{"formula": "Zr3Te2S", "sg": "R32, no. 155", "case": "+1.6% isotropic strain within the (0001) plane", "xc": "BLYP", "minimum optical phonon frequency ω_min at the Γ point (imaginary modes negative) [1/cm]": 97.89}
{"formula": "TaMoTe4", "case": "two-dimensional crystal, in-plane ε_xx = ε_yy = +1%", "xc": "GGA-PBE", "work function [eV]": 4.99}